Calculated properties

Task: estimate the AM05 result for strontium zirconium niobium oxide (Sr2ZrNbO6) (P4/mmm) (P4mm before relaxation).
Answer: D(E) averaged from about 0.2 eV below to about 0.2 eV above EF 0.209 states/eV per atom and relative energy E_rel (reference: P4/mmm structure) -0.06 meV per atom

Task: estimate the DFT-PBEsol result for the Au-Cu-Cd-Pb compound AuCuCd2Pb2 (F222) (+3% [001] uniaxial strain).
Answer: D(E) averaged from about 0.2 eV below to about 0.2 eV above EF 0.362 states/eV per atom

Task: estimate the DFT-PBEsol result for a two-dimensional crystal of niobium oxide (NbO2) (uniaxial Δa/a0 = -1.6%, with a the shortest lattice vector) (remark: doubtful: the cells may differ in a second way, such as a distortion that only some of them made, so their differences needn't come from the stated change).
Answer: D(E) averaged from about 0.2 eV below to about 0.2 eV above EF 0.518 states/eV per atom, energy relative to the unstrained structure -2.823 meV per atom and 2D uniaxial stress σ (positive in tension) -1.226 N/m

Task: estimate the DFT-PBE result for the Pt-Co-Al compound PtCoAl4 (P4/mmm).
Answer: D(E) averaged from about 0.2 eV below to about 0.2 eV above EF 0.478 states/eV per atom

Q: What does DFT-PBE give for In2BAs3 (P3m1) (constrained to the Ga2BAs3 lattice)?
A: The D(E) averaged from about 0.2 eV below to about 0.2 eV above EF is 0.081 states/eV per atom.

Q: What does DFT-PBEsol give for hafnium niobium germanide (HfNbGe4) (F222)?
A: The D(E) averaged from about 0.2 eV below to about 0.2 eV above EF is 0.308 states/eV per atom.

Task: estimate the DFT-PBEsol result for BiCu2PS2 (I4/mmm).
Answer: D(E) averaged from about 0.2 eV below to about 0.2 eV above EF 0.757 states/eV per atom

Task: estimate the DFT (LDA) result for YScB2N4 (P2/m).
Answer: D(E) averaged from about 0.2 eV below to about 0.2 eV above EF 0.115 states/eV per atom

Task: estimate the DFT-r2SCAN result for the Co-Cu compound CoCu (P63/mmc).
Answer: D(E) averaged from about 0.2 eV below to about 0.2 eV above EF 0.562 states/eV per atom, average band velocity magnitude at EF 5.049 10⁵ m/s, spin polarization ratio near the Fermi energy -52.09 % and maximum spin magnetic moment on a single atom 1.989 Bohr magnetons

Task: estimate the DFT-r2SCAN result for InGaSbAs (R3m).
Answer: D(E) averaged from about 0.2 eV below to about 0.2 eV above EF 0.073 states/eV per atom

Task: estimate the RPBE result for indium gallium oxide (InGaO3) (R3m) (constrained to the InAlO3 lattice) (remark: doubtful).
Answer: D(E) averaged from about 0.2 eV below to about 0.2 eV above EF 0.137 states/eV per atom

Q: What does DFT-PBE give for the Nb-Co-Ag compound Nb2Co3Ag (R-3m) (-0.5% [1-100] uniaxial strain)?
A: The D(E) averaged from about 0.2 eV below to about 0.2 eV above EF is 1.557 states/eV per atom, the spin polarization ratio near the Fermi energy is -19.33 %, the maximum spin magnetic moment on a single atom is 1.330 Bohr magnetons, the energy relative to the unstrained structure is 0.230 meV per atom and the longitudinal stress in uniaxial tension (+) or compression (−) is -0.985 GPa.